Calculated properties

BiScO4 (space group C2/c, No. 15) by hybrid DFT (HSE06) → net magnetic moment μ 0.00 Bohr magnetons per atom